Simulation summary

We ran DFT-r2SCAN on titanium chromium silicide (Ti$_3$Cr$_3$Si$_2$) (R32) (remark: doubtful) and found that its formation energy referenced to the Pm$\bar{3}$n phases of Ti$_3$Si and Cr$_3$Si is 42.39 meV/atom.

We ran MS1 on TiCr5Si2 (P-4m2) (remark: doubtful: it includes the strain energy of another functional's geometry) and found that its formation energy referenced to the Pm$\bar{3}$n phases of Ti$_3$Si and Cr$_3$Si is 7.707 meV/atom.